Calculated properties

## single Re atom on free-standing ML 1T-PtS2 with a top-bottom S vacancy pair at the shortest possible separation
HSE06+rVV10 on r2SCAN+rVV10 geometries results
remark: not checked against measurements; may not be converged; the empty opening is metastable; a trap on the path costs more to leave
ΔE‡ for passage through the sheet, relative to the landing site: 0.80 eV

## amorphous 2:1:2 indium-gallium-zinc oxide, O atom (bonded to 1 Ga and 3 Zn; 3.65 Å from the defect) at interstitial H (charge -1; as H on metal; nearest metals Zn at 1.6 Å, Ga at 1.8 Å, In at 2.8 Å, In at 3.1 Å and In at 3.3 Å)
HSE06 on r2SCAN geometries results
remark: such values missed their lab check; a learned potential made the glass; usually not the lowest form at this charge; the sign means little, as η is near 1
¹⁷O NMR quadrupolar coupling parameter C_Q: 2.67 MHz

## β-Si3N4(0001) with 6.0 NH2/nm² and 6.0 NH/nm², band of the symmetric N-H stretch of hydrogen-bonded NH2 bonded to Hf and Si (one mode per cell) at the reacting site before the step N-H* + N-HfCl3* → (N)2HfCl2* + HCl (earlier: HfCl4 binds at N-H and loses Cl as HCl), computational cell 1.5 nm² in area
rev-vdW-DF2 results
remark: such values missed their lab check in r2SCAN+rVV10
vibrational frequency in the harmonic approximation: 3267 cm-1

## gaseous NEtMe2, name: ethyldimethylamine
binary-encounter-Bethe (BEB) theory on G0W0 levels//ωB97X-D3(BJ) results
remark: not checked against measurements
total electron impact ionisation cross-section at 70 eV: 14.6 Å²
total electron impact ionisation cross-section at 100 eV: 14.2 Å²
total electron impact ionisation cross-section at 200 eV: 11.2 Å²
total electron impact ionisation cross-section at 500 eV: 6.55 Å²
total electron impact ionisation cross-section at 1000 eV: 3.96 Å²

## pristine Ta(110), surface Ta atom (bonded to 10 Ta, and to N of the adsorbate; 0.3 Å above the adsorbate-free surface's top heavy atom; one of 4 alike) beside the adsorbed product of the step Ti(NMe2)4 → Ti(NMe2)3* + NMe2*, coverage = 0.81/nm2
r2SCAN ΔSCF on r2SCAN+rVV10 geometries results
remark: its lab check passed, but had no case like this; the product may have lower forms
Ta 4f7/2 core-level binding energy relative to EF (calibrated against one experimental peak): 22.16 eV
ΔBE(Ta 4f7/2) vs. the substrate peak: 0.59 eV
Ta 4f7/2 BE shift from the substrate line (initial-state part only): 0.64 eV
Ta 4f7/2 XPS shift due to final-state effects, measured from the substrate's own peak: -0.05 eV

## zinc-blende AlAs in No. 216, tellurium–beryllium defect pair (Te_As–Be_Al), net charge 0 e
r2SCAN meta-GGA results
remark: such values missed their lab check, which had only other elements; one k-point can split like atoms by about 0.3 eV
Al 2p core-electron binding energy shift ΔCEBE referenced to defect-free bulk (initial-state model, mean of 3 atoms at a distance of 3.4 Å from the defect centre): 0.24 eV
Al 2p core-electron binding energy shift ΔCEBE referenced to defect-free bulk (initial-state model, mean of 5 atoms at a distance of 4.1 Å from the defect centre): -0.04 eV
Al 2p core-electron binding energy shift ΔCEBE referenced to defect-free bulk (initial-state model, mean of 3 atoms at a distance of 4.9 Å from the defect centre): -0.12 eV

## zinc-blende SiC, platinum-for-silicon substitution (Pt_Si), 3C polytype, charge -1, spin 3/2, about Td symmetry, nucleus: Si with 4 C at 1.85 to 1.90 Å, 3.1 Å from the atom with the most spin, mean of 12 alike
PBEsol on HSE06 geometries results
remark: the isotropic part lacks core polarization
isotropic part of the ²⁹Si hyperfine tensor: -0.07 MHz
axial spin-dipolar term b of the ²⁹Si A-tensor (A∥ = a_iso + 2b): -0.17 MHz

## 4H-SiC with a nitrided SiO2 dielectric on its polar faces, Si atom (bonded to 1 H at 1.47 Å, 3 O at 1.71 to 1.75 Å and 1 N at 1.89 Å; bonded to the added H; 2.4 Å into the amorphous SiO2 from the interface at the Si face (0001) of 4H-SiC) at interstitial H (charge -1; 2.1 Å into the amorphous SiO2 from the interface at the Si face (0001) of 4H-SiC) in a stack
r2SCAN ΔSCF on HSE06 geometries results
remark: atoms' shifts narrowly missed their lab check; one small model of the interface; the frozen core made Si's shifts 12% too large in test molecules
Si 2p binding energy shift with respect to the same atom without the defect: -1.96 eV

## dissociation of adsorbed RhCl3 into adsorbed RhCl2 and adsorbed Cl on Si-terminated MnP-type RhSi(011) (axes b < a < c) precovered with 12.6 Si atoms/nm², slab area 1.58 × 10⁻¹⁴ cm² per cell
harmonic transition-state theory on r2SCAN+rVV10//rev-vdW-DF2 results
remark: the same calculation in rev-vdW-DF2 missed its lab check on clean surfaces' barriers; the surface itself rearranges; the layer rearranges into a higher form than its reference, and a lower one may exist; the search may have missed a lower arrangement of the layer; only an estimate, as no saddle converged; may be too fast, as any rise to the separated fragments isn't counted
log10 of the reactive sticking coefficient at 300 °C: 0.0

## AlN in P63mc, Al vacancy at the perfect basal screw dislocation, Burgers vector 1/3⟨11-20⟩, line along ⟨11-20⟩, core structure: shuffle set, in the middle of a six-membered ring, one defect per 12.4 Å of line
r2SCAN meta-GGA results
remark: this method missed its lab check in Si; the core shifts or is rebuilt, so it depends on the defects' spacing
binding energy to the dislocation (positive = attractive) for a mid-gap Fermi level, charge state -1 at the core and -3 in the bulk: 2.48 eV
defect–dislocation interaction energy at defect charge q = +1, with attraction counted as positive: 3.40 eV
defect–dislocation interaction energy at defect charge q = 0, with attraction counted as positive: 3.09 eV
defect–dislocation interaction energy at defect charge q = -1, with attraction counted as positive: 3.16 eV
defect–dislocation interaction energy at defect charge q = -2, with attraction counted as positive: 2.42 eV
defect–dislocation interaction energy at defect charge q = -3, with attraction counted as positive: 2.23 eV

## amorphous 1:2:1 indium-gallium-zinc oxide, Zn atom (bonded to 5 O; to 6 O without the defect; 2.65 Å from the defect) at an O vacancy (charge 0; the missing O was bonded to 2 Ga and 1 Zn; nearest metals Ga at 1.6 Å, Ga at 1.9 Å, Zn at 2.6 Å, Ga at 3.0 Å and Ga at 3.1 Å)
LAK on r2SCAN geometries results
remark: such values missed their lab check; a learned potential made the glass
C_Q (e²qQ/h) of ⁶⁷Zn: -16.4 MHz

## interfacial Zr in the Cu(111)/Al2O3(0001) coincidence interface (alpha polymorph of Al2O3, Al-terminated), substituting at the most open Cu lattice site, areal density one solute per 0.72 nm², 13:4 cell matching, rotation angle 13.9°, Al2O3 in-plane strains of -4.2% and -4.2%
r2SCAN meta-GGA results
remark: not checked against measurements; an idealized interface, with no sites tried inside the Al2O3; the cell's two interfaces act on each other across the thin layer; the solute relaxes over 1 Å off that site
E_seg vs. substitutional solute in bulk Cu (E_seg < 0: segregation favored): -2.46 eV

## bare tetragonal SrTiO3(001), SrO-ended, ordered monolayer of the amine C10H6F17N (R-NH2 → RNH2*, R = 1H,1H,2H,2H-perfluorodecyl), 3.3 molecules per nm², 1 per cell
optB88-vdW on rev-vdW-DF2 geometries results
remark: not checked against measurements
reaction energy per molecule relative to the uncoated surface and gas-phase molecules (negative = favorable): -1.84 eV

## amorphous SiO2 with 1.4 × 10¹⁴ free OH groups/cm², etch step (*O)3Si(OH) + HF(g) + H2O(g) → (*O)2SiF(OH) + *OH + H2O(g) (HF breaking the Si-O back bond, with H2O as the proton's relay), Si site with initial Si-O bond lengths of 1.62, 1.63, 1.65 and 1.66 Å, cleavage of the 1.66 Å bond, 1.45 nm² surface cell
transition-state theory on RPBE//r2SCAN+rVV10 results
remark: r2SCAN+rVV10 missed its lab check on barriers; one patch of a glass that a learned potential made; one site of one small amorphous model; the surface is metastable, as it has a lower form
base-10 logarithm of the first-order rate constant in s⁻¹ for reaction of the adsorbed reactant at 25 °C: -5.9
base-10 logarithm of the first-order rate constant in s⁻¹ for reaction of the adsorbed reactant at 250 °C: 1.7
base-10 logarithm of the first-order rate constant in s⁻¹ for reaction of the adsorbed reactant at 600 °C: 5.7

## bare Cu(110), N atom (in C2H6N; bonded to 2 C, and to 2 Cu of the surface) of the adsorbed product of the step SiMe3(NMe2) → SiMe3* + NMe2*, coverage 0.93 per nm²
r2SCAN ΔSCF on r2SCAN+rVV10 geometries results
remark: not checked against measurements; the product may have lower forms
core-level N 1s binding-energy shift (relative to N bonded to 2 C and Si in gaseous SiMe3(NMe2), after adding the adsorbate-free surface's work function): -1.58 eV
initial-state term of the nitrogen 1s core-level shift (CLS) after adding the adsorbate-free surface's work function, taking nitrogen bonded to 2 C and Si in an isolated (CH₃)₃SiN(CH₃)₂ molecule as zero: 1.41 eV
N 1s XPS shift, final-state part (ref. N bonded to 2 C and 1 Si in SiMe3(NMe2) gas, Φ of adsorbate-free surface added): -2.99 eV

## bare Si(100) slab with p(2×2) dimer buckling, C atom (bonded to 3 H and N; one of 4 alike) of intact adsorbed Zr(NEtMe)4, coverage = 0.42/nm2
HSE06 ΔSCF on r2SCAN+rVV10 geometries results
remark: not checked against measurements; partly dissociated, with a bond stretched by over 18%
C 1s core-level binding-energy shift relative to C bonded to 3 H and N in gaseous Zr(NEtMe)4, averaged over 4 such atoms: 0.06 eV